DFT results

Si solute at the Σ9(114)[1-10] STGB in fcc Rh, A = 1.23 nm² per solute by r²SCAN (remark: not checked against measurements; the host has moments that may be an artifact; the fracture surfaces are metastable) -> E_seg^FS (substitutional site in bulk Rh → most stable site on either fracture surface, negative = bound) -0.95 eV